Computed values

Crystal & Space group & Case & Functional & Result \\
\hline
PbThF6 & Pmn21 & - & r2SCAN+rVV10 & hydrolysis energy (forming HF) 1.11 eV per H₂O \\
CsCu2I3 & Cmcm & - & DFT (PBE) & formation energy from the elements -0.63 eV atom⁻¹ \\
CaMn$_{2}$Ge$_{2}$ & #139 & double counting: fixed, kelvin: 600 & PBEsol+DMFT at 600 K with a fixed double counting & magnetic-ion share of the DMFT DOS at the gap edge where that share is smaller (0 if gapless or if a wide band sets the gap) 0.0 % \\
Ni2Ru(CN)6 & P-31m & - & r2SCAN meta-GGA & calculated band gap E$_{g}$ 2.17 eV \\